Bi₂AlTe₂BrCl₄ (C2/c) | r2SCAN+D4 | vacuum level difference across the freestanding monolayer 0.00 eV
CaNi(CN)₂ (R-3m) | r²SCAN | magnetic moment per atom 0.0 μ_B/atom